Computed values

formula; space group; case; functional; remark; result
dimerized Si(100)-(2×1), θ(H) = 1 ML, one H on every dimer atom; -; "reaction Si-H* + Fe(iPr-amd)2 → Si-Fe(iPr-amd)* + HiPr-amd (ligand exchange on a hydrogen-ended surface; iPr-amd = N,N'-diisopropylacetamidinato), surface supercell of 1.18 nm²"; rev-vdW-DF2//r2SCAN+rVV10; not checked against measurements; overall barrier (largest rise from any state to a later one, desorption included) 1.41 eV
gas-phase dissociative electron attachment e⁻ + SbCl2(NEt2) → SbCl2⁻ + NEt2; -; -; CCSD(T)//ωB97X-D3(BJ); "not checked against measurements; a ground state's spin is unsure"; thermochemical threshold energy at 0 K 0.59 eV
bare amorphous InGaZnO4 plus 7.7 HCl/nm²; -; recoil ejection of GaCl from the surface, kick along the outward normal to the group GaCl as a whole with ligands that it shared with its neighbours, which has 3 Ga-O, 1 Ga-Cl and 1 Cl-Zn bonds to the surface and whose Ga lies 4.11 Å below the highest atom, 1.16 nm² cell at 0 K; HSE06 on r2SCAN geometries; "not checked against measurements; a learned potential made the glass"; frozen-atom removal energy (to take neutral GaCl far away with every atom frozen) 8.76 eV
reaction Al(CH3CH(CH2)CH3)2(Cp)* → Al(CH3CH(CH2)CH3)(Cp)* + CH3CH(CH2)CH3* on Al/Cu-terminated η2-CuAl(001) (axes b < c < a); -; -; r2SCAN+rVV10//rev-vdW-DF2; "this method puts whole depositions too far uphill; an adsorbate's ring lies on the surface, and has nearly left its metal"; reaction energy (each species adsorbed separately) -0.16 eV
surface reaction CH3CH2OH* → CH3CH2O* + H* over Ir(111) at a Me-amd coverage of 2.5 per nm²; -; 1.61 nm² cell, Me-amd: N,N'-dimethylacetamidinate; harmonic transition-state theory on rev-vdW-DF2; "this method missed its lab check on clean surfaces' barriers; any barrier to entering the layer is left out"; log10 of the reaction probability per collision from the gas (300 °C, if the layer doesn't block it) -2.0
V2N; P-31m; Be migration by the interstitial mechanism; r2SCAN; -; "Bader charge of Be (at the transition state) 0.54 e; magnetic moment of Be (at the transition state) 0 μB; relaxation volume (at the transition state) 7.7 Å³; shortest Be-V distance (at the transition state) 1.92 Å; shortest Be-N distance (at the transition state) 2.48 Å"
TiN; #225; Ir replacing N; PBEsol on r2SCAN geometries; not checked against measurements; solution energy (against bulk Ir and N2) 7.97 eV
amorphous In-Ga-Zn-O (In:Ga:Zn = 1:1:2); -; "Ga atom (bonded to 4 O; to 5 O without the defect; 2.48 Å from the defect) at an O vacancy (charge 0; the missing O was bonded to 1 In, 1 Ga and 2 Zn; nearest metals Zn at 1.8 Å, In at 1.9 Å, Zn at 1.9 Å, Ga at 2.5 Å and Zn at 3.4 Å)"; HSE06 on r2SCAN geometries; "such values missed their lab check; a learned potential made the glass"; quadrupole coupling C_Q of ⁷¹Ga -19.3 MHz
amorphous SiO2 with an OH coverage of 4.1 nm⁻²; -; "etch step (*O)2SiF2 + HCl(g) + H2O(g) → (*O)SiClF2 + *OH + H2O(g) (HCl breaking the Si-O back bond, with H2O as the proton's relay; once the site has reacted with 1 HF), initial bond lengths at one Si site: Si–F 1.57 and 1.58 Å, Si–O 1.59 and 1.61 Å, cell area 1.45 nm²"; ωB97M-V//r2SCAN+rVV10; "not checked against measurements; a proton is already shared or passed in the adsorbed state; one patch of a glass that a learned potential made; one site of one small amorphous model; the surface is metastable, as it has a lower form"; co-adsorption energy of both molecules before reaction (negative if bound) -1.03 eV
amorphous Ga-Zn-O with Ga:Zn = 1:1; -; "O atom (bonded to 1 Ga and 3 Zn; 3.63 Å from the defect) at an O vacancy holding one H (charge -1; as H on metal; the missing O was bonded to 2 Ga and 2 Zn; nearest metals Ga at 1.1 Å, Ga at 1.7 Å, Zn at 2.3 Å, Zn at 2.4 Å and Zn at 3.5 Å)"; LAK on r2SCAN geometries; "such values missed their lab check; a learned potential made the glass; metals trap two of the electrons; the sign means little, as η is near 1"; quadrupole coupling C_Q of ¹⁷O -2.29 MHz
tetragonal (P42/nmc) Hf0.5Zr0.5O2 co-doped with La on 6.25% and Y on 6.25% of the cation sites, with compensating vacancies on 3.12% of the O sites; -; cell and ions relaxed to zero stress, single Hf14Zr14La2Y2O62 SQS cell; HSE06; "not checked against measurements; the tetragonal cell is distorted, and is tetragonal only on average"; calculated band gap (counting any defect levels) 5.7 eV
the reaction CHCO* → CH* + CO* on Rh(100); -; -; rev-vdW-DF2; this method missed its lab check; activation barrier from the adsorbed reactant 0.30 eV
4H-SiC; #186; C-on-Si antisite defect paired with vanadium replacing Si, 4H polytype, charge +1, on the Si site with 4 C at 1.88 to 1.89 Å and the Si site with 4 C at 1.89 to 1.90 Å, atom: C with 4 C at 1.66 to 1.67 Å, part of the defect; r2SCAN ΔSCF; such values missed their lab check; "core-level C 1s binding-energy shift (relative to the mean over C's sites in the perfect crystal) 3.81 eV; initial-state part of the C 1s shift (relative to the mean over C's sites in the perfect crystal) 4.01 eV; final-state (screening) part of the C 1s shift (relative to the mean over C's sites in the perfect crystal) -0.20 eV"
monoclinic Ga2O3; -; C replacing O paired with Ti replacing Ga, charge 0, spin 1/2, on the Ga site with 6 O at a mean 2.00 Å and the O site with 3 Ga at a mean 1.87 Å, about Cs symmetry, nucleus: O with 3 Ga at 1.84 to 1.95 Å, 2.68 Å from the atom with the most spin; r2SCAN on HSE06 geometries; this charge is never the stable one; "quadrupole coupling eQVzz/h of ¹⁷O 5.89 MHz; net spin on the atom (in its Voronoi cell) 0.051 electrons"
amorphous In-Ga-Zn-O (In:Ga:Zn = 1:3:6); -; "Zn atom (with a share of the trapped electrons; neighbours O at 1.91, 2.00 and 2.12 Å; nearest metal Zn at 2.48 Å; 3.45 Å from the defect) at interstitial H (charge -1; as a hydroxyl; nearest metals Zn at 2.4 Å, Ga at 2.4 Å, Zn at 2.5 Å, Zn at 2.6 Å and Ga at 2.6 Å)"; LAK on r2SCAN geometries; "such values missed their lab check; a learned potential made the glass; metals trap two of the electrons, and in HSE06 such forms are almost never as stable as charge +1; includes a lasting rearrangement of the glass; the sign means little, as η is near 1"; "quadrupole coupling C_Q of ⁶⁷Zn 19.1 MHz; field-gradient asymmetry η 0.95"
TiSi2(111) surface reaction SiH2I2* → SiHI2* + H* (C54 structure, Si-terminated slab, 15.4 at./nm² of preadsorbed F); -; A = 1.36 nm²; harmonic transition-state theory on RPBE//rev-vdW-DF2; "the layer has a lower arrangement that the search missed; the surface itself rearranges; counts from the reactant's rearranged layer; the top may be too high, as its layer is in a higher form than the reactant's; may include a further rebuilding of the surface"; log10 of the reaction probability per collision from the gas (300 °C, if the layer doesn't block it) -17.5
Mo2C; #60; Mn interstitial; PBEsol on r2SCAN geometries; not checked against measurements; solution energy (against bulk Mn) 3.78 eV
cubic Sc2O3; #206; vacancy on the O sublattice, total magnetic moment 0 μB for q = +2 and 1 μB for q = +1; r2SCAN; -; "mass-weighted displacement ΔQ between the charge states (+2/+1) 1.99 amu^½ Å; largest displacement of an atom between the charge states (+2/+1) 0.15 Å"
GaN(0001)–Al2O3 interface structure; -; "Ga atom (bonded to 1 O at 1.91 Å, 2 N at 1.92 to 1.93 Å and 1 F at 1.95 Å; bonded to the added F; 0.6 Å into the GaN from the interface at the Ga face (0001) of GaN) at an N vacancy with added F (charge 0; 0.4 Å into the GaN from the interface at the Ga face (0001) of GaN) in a stack"; r2SCAN ΔSCF on HSE06 geometries; "atoms' shifts narrowly missed their lab check; one small model of the interface; the glass has partly ordered"; core-level Ga 2p binding-energy shift (relative to the mean line inside the GaN without the defect) 1.10 eV
(111) BaF2; -; ligand transfer F* + BCl3 → Cl* + BFCl2, which hands Cl to a top Ba atom (originally bonded to 7 F), cell area 1.48 nm²; r2SCAN+rVV10; the saddle may be that of another motion; "Bader charge of the reacting F atom at the transition state -0.87 e; Bader charge of the reacting B atom at the transition state 2.25 e; Bader charge of the reacting Cl atom at the transition state -0.78 e"
HfSi2; Cmcm; C49 structure, axes c < a < b, in shear on (010) along [100], other stresses relaxed; RPBE; the same calculation in r2SCAN missed its lab check; ideal shear strength (first peak of the true stress) 13.9 GPa
one He atom on free-standing monolayer 1H-MoS2 with a vacancy of one Mo and three of its S neighbours (cut from the upper face); -; TS geometry for crossing the membrane; r2SCAN+rVV10; the defect has reconstructed, with an atom moved to another site; "widening of the opening (mean in-plane move of the nearest Mo atoms away from the guest) 0.03 Å; largest displacement of an atom of the sheet 0.61 Å; deformation energy of the sheet 0.79 eV; net spin moment 0.00 μB"
amorphous Ti54Si36O10; -; melt-quenched, atoms at rest; PBEsol + Kubo-Greenwood; "the same calculation in r2SCAN missed its lab check on glasses; a learned potential made the glass"; residual resistivity 206 μΩ cm
TiO2(101) (anatase, clean surface); -; "surface Ti atom (bonded to 5 O, and to N of the adsorbate; 0.8 Å below the adsorbate-free surface's top heavy atom) beside intact adsorbed aniline, adsorbed at a surface density of 0.86 × 10¹⁴ per cm²"; r2SCAN on r2SCAN+rVV10 geometries; less sure, as electrons probably drifted into a level that the hole pulls down; Bader charge of Ti (with the core hole, counting its charge) 2.06 e
amorphous In-Ga-O with In:Ga = 1:5; -; "O atom (bonded to 1 In and 2 Ga; 3.18 Å from the defect) at interstitial H (charge +1; as a hydroxyl; nearest metals Ga at 2.5 Å, Ga at 2.6 Å, In at 2.8 Å, Ga at 2.8 Å and Ga at 2.8 Å)"; r2SCAN; "such values missed their lab check; a learned potential made the glass; includes a lasting rearrangement of the glass"; "quadrupole coupling C_Q of ¹⁷O 5.37 MHz; field-gradient asymmetry η 0.34"
wurtzite Al0.67Sc0.33N with 16.7% Y on the cation sublattice; -; (0001) layer under equibiaxial strain of +1%, one Al24Sc16Y8N48 special quasi-random cell, domain-wall-free polarity inversion through the h-BN-like layered structure; r2SCAN; not checked against measurements; "switching barrier 143.6 meV per formula unit; energy of the reversed state relative to the start, with the dopants left in place -0.4 meV per formula unit"
antipolar orthorhombic (Pbca) HfO2 with La on 9.38% of the cation sites and V on 9.38% of the cation sites; -; stress-free, one quasi-random Hf26La3V3O64 cell; PBEsol; "not checked against measurements; the polar phase is strongly distorted"; energy relative to the polar Pca21 phase 25.5 meV per formula unit
ZnSe (F-43m) with N replacing 3.12% of the Se atoms (6.9×10²⁰ cm⁻³); -; periodic charge-neutral doping, pristine r2SCAN lattice constants, SOC not included; r2SCAN; not checked against measurements; "band velocity relative to the undoped band's (corrected for the array's band folding, at the Fermi surface) 0.95; spectral weight kept by the unfolded band (at the Fermi surface) 95 %; share of the band on N (at the Fermi surface) 2.7 %; share of the band on the replaced atom before doping (at the Fermi surface) 2.4 %"
gas-phase ion-pair formation e⁻ + Cr(CO)4(NCMe) → Cr(CO)3(NCMe)⁻ + CO⁺ + e⁻; -; NCMe: acetonitrile; B2GP-PLYP-D3(BJ)//ωB97X-D3(BJ); "not checked against measurements; spin-contaminated"; thermochemical threshold energy at 0 K 14.49 eV
MgZnO2 (Pmc21) with W on 12.5% of the Zn sites (2.6×10²¹ cm⁻³); -; ordered alloy, periodic array of neutral dopants, at the undoped r2SCAN lattice, site symmetry m, no spin-orbit coupling; HSE06 on r2SCAN geometries; "not checked against measurements; the host is distorted throughout the cell; another form is close in energy, and other methods may prefer it; the conduction band edge is ill-defined"; "shift on doping of the lowest level into which the conduction band edge splits (majority spin) -2.192 eV; spectral weight of the lowest level into which the conduction band edge splits (majority spin) 30 %; shift on doping of the second-lowest level into which the conduction band edge splits (majority spin) 1.423 eV; spectral weight of the second-lowest level into which the conduction band edge splits (majority spin) 48 %"
a-HfO2 (6.7 F/nm²); -; "Cl atom (in Cl3Si; bonded to Si; one of 3 alike) of reacted SiCl4 (split into Cl3Si (on O) and Cl (on Hf)), adsorbed at a surface density of 0.84 × 10¹⁴ per cm²"; r2SCAN+rVV10; "one small patch, and a learned potential made the glass; the surface is metastable, as it has a lower form; other products may be lower"; "bond length Cl-Si 2.03 Å; height above the adsorbate-free surface's top heavy atom 0.0 Å"
reaction MoCp(CO)2(NO)* + O* → Mo(CO)2(NO)* + cyclo[CH(O)CHCHCHCH]* on Mo(321) precovered with 10.8 O per nm²; -; A = 1.67 nm²; harmonic transition-state theory on optB88-vdW//rev-vdW-DF2; "the same calculation in rev-vdW-DF2 missed its lab check on clean surfaces' barriers; the surface itself rearranges; the layer rearranges into a higher form than its reference, and a lower one may exist; only an estimate, as no saddle converged; may be too fast, as any rise to the separated fragments isn't counted"; "log10 of the forward rate constant in s⁻¹ (200 °C, per site at unit coverages) -44.1; log10 of the forward rate constant in s⁻¹ (300 °C, per site at unit coverages) -34.0; log10 of the forward rate constant in s⁻¹ (400 °C, per site at unit coverages) -26.9"